compound & space group & case & theory & result \\
\hline
ordered GaSe$_{0.5}$S$_{0.5}$ & Pmn2$_1$ & 2D sheet, 2 monolayers & rVV10 & ionization potential 5.76 eV \\
Cu$_2$GeSSe$_2$(100) surface & Cmc2$_1$ & 17.3-Å-thick slab & BLYP & ionization potential 4.51 eV \\
Cu$_2$CdSiS$_4$ & Pmn2$_1$ & Zr-on-Cu substitution (ZrCu), 25% Zr substitution & vdW-DF-cx & theoretical gap between filled and empty levels 0.000 eV \\
Ti$_4$Cu$_3$Al & P4mm & Hf-on-Ti substitution (HfTi) (site 2 of 4), 1 out of 16 & GGA-PBEsol & substitution energy 0.09 eV \\